{"compound": "4H-SiC", "system": "Ca_Si center, 4H, Si(k) site, charge state +1, 3 unpaired electrons, free-carrier scattering neglected, defect concentration 1 × 10²⁰ cm⁻³, directionally averaged", "method": "PBEsol (partly with r²SCAN force constants) + T-matrix and Boltzmann transport", "remark": "the same calculation in r2SCAN missed its lab check on dopants that give free carriers; the defect's scattering is probably a little low; leaves out scattering by the defect's spin or reorientation; from a small supercell, whose images affect the defect strongly", "phonon heat conductivity at a temperature of 200 K [W m-1 K-1]": 224, "phonon heat conductivity at a temperature of 400 K [W m-1 K-1]": 113, "phonon heat conductivity at a temperature of 600 K [W m-1 K-1]": 80.0}
{"compound": "cubic diamond (C)", "system": "Mn_i center, charge state +1, free-carrier scattering neglected, defect concentration 1 × 10²⁰ cm⁻³", "method": "HSE06 (partly with r²SCAN force constants) + T-matrix and Boltzmann transport", "remark": "the same calculation in r2SCAN missed its lab check on dopants that give free carriers; from a small supercell, whose images affect the defect strongly", "phonon heat conductivity at a temperature of 200 K [W m-1 K-1]": 542, "phonon heat conductivity at a temperature of 400 K [W m-1 K-1]": 323, "phonon heat conductivity at a temperature of 600 K [W m-1 K-1]": 308}
{"compound": "ZnInGaO4", "space_group": "#160", "system": "Y_In center, ordered model, q = 0, defect density 1e20 cm⁻³, orientational average", "method": "PBEsol (partly with r²SCAN force constants) + T-matrix and Boltzmann transport", "remark": "the same calculation in r2SCAN missed its lab check; the real, disordered material conducts heat much less well", "phonon heat conductivity at a temperature of 200 K [W m-1 K-1]": 39.1, "phonon heat conductivity at a temperature of 400 K [W m-1 K-1]": 15.9, "phonon heat conductivity at a temperature of 600 K [W m-1 K-1]": 9.87}